Simulation summary

a-InZnO (In:Zn = 5:1), In atom (bonded to 6 O at 2.09 to 2.42 Å), defect-free quenched configuration #1
functional: r2SCAN with semicore states
remark: such values missed their lab check, which had only other elements; a learned potential made the glass; the sign means little, as η is near 1
C_Q(¹¹⁵In): 121 MHz

a-InGaZnO (In:Ga:Zn = 3:1:1), In atom (bonded to 6 O; 3.43 Å from the defect) at an O vacancy (charge +2; the missing O was bonded to 1 In and 2 Ga; nearest metals Ga at 2.0 Å, In at 2.1 Å, Ga at 2.3 Å, Zn at 2.7 Å and In at 3.4 Å)
functional: DFT (r2SCAN)
remark: such values missed their lab check, which had only other elements; a learned potential made the glass
C_Q(¹¹⁵In): -208 MHz
asymmetry parameter η of the electric field gradient tensor: 0.40